First-principles data

Pt5Cu (C2/m, no. 12) / r2SCAN / g(EF) 1.13 per eV per atom
TlInBr4 (P2/c, no. 13) / r2SCAN+rVV10 / NN In–Br separation 2.52 Å / NN Tl–Br separation 3.30 Å
β-FeMoO4 (C2/m) / r2SCAN+U / avg. Bader charge (Fe) 1.58 e / avg. Bader charge (Mo) 2.78 e / avg. Bader charge (O) -1.09 e
Ba2HoRuO6 (Fm-3m) / r2SCAN (remark: 4f levels left out) / convex hull distance ΔE_hull 0.0 meV per atom / crystallographic density Dx 7.31 g/cc / total mag. moment w/o 4f contribution 0.00 μB per formula unit
Cr5Se6 (P-31c, no. 163) / HSE06 / calculated single-spin-channel band gap 2.61 eV
CeS2I2 (C2/m, no. 12) / r2SCAN+rVV10 / shortest S–S distance 2.05 Å / NN Ce–S separation 2.78 Å / NN Ce–I separation 3.11 Å
In4GaSn (P4/mmm, no. 123) / r2SCAN / λ_dip (reflectance) 610 nm / reflectance at the dip 84 %
Mg3Pd2Sn (P4/mmm, no. 123) / r2SCAN / Pd 4d orbital occupancy per atom 9.7 / mean energy of the filled palladium 4d states measured from the Fermi level -3.36 eV / Sn 5s orbital occupancy per atom 1.7 / mean energy of the filled tin 5s states measured from the Fermi level -7.13 eV / Sn 5p orbital occupancy per atom 3.2 / mean energy of the filled tin 5p states measured from the Fermi level -3.12 eV
La2Ru12Si7 (P-6, no. 174) / r2SCAN / average atomic basin volume of lanthanum from Bader analysis 19.3 Å3 / average atomic basin volume of ruthenium from Bader analysis 16.8 Å3 / average atomic basin volume of silicon from Bader analysis 11.2 Å3
Na2Co(AsO4)(CO3) (P21/m, no. 11) / HSE06 / calculated band-gap energy 4.04 eV
rhombohedral NaAsF6 (R-3) / r2SCAN shifted to the HSE06 gap / refractive index n (λ → ∞) 1.37 / ε∞ 1.87 / n(589 nm) 1.37 / Δn (long-wavelength limit) 0.000 / birefringence value (Δn) at λ = 589 nm 0.000 / Abbe value 110
cadmium(II) chromate (CdCrO4) (Cmcm, no. 63) / r2SCAN shifted to the HSE06 gap / refractive index at 589 nm for light polarized along a 2.21 / index of refraction along b at a wavelength of 589 nm 2.18 / index of refraction along c at a wavelength of 589 nm 2.19